{"formula": "shorted Hf₀.₅Zr₀.₅O₂-based FeCAP (Pca21 phase, (111) orientation) with Ir(111) electrodes", "case": "6 cation planes thick, ordered alloy, fcc Ir strained to fit the film, abrupt single-domain model, polarization counted from cubic fluorite, with 1/2 F added for each outermost cation at its top interface, polarized toward the top interface, at the interface that the polarization points toward", "xc": "r²SCAN+rVV10", "remark": "not checked against measurements; the film reconstructed here", "largest outward offset of the film's O from its terminal cation layer [Å]": 1.05}